Computed values

Task: estimate the revPBE result for a (100)-oriented surface of tetragonal ZrWTe$_8$ [P422] (6.5 Å film).
Answer: density of states within about 0.2 eV of the Fermi level 0.763 states/eV per atom